crystal  symmetry  theory  calculated band gap [eV]
TiZrSi2O8  I-4m2  r²SCAN  3.0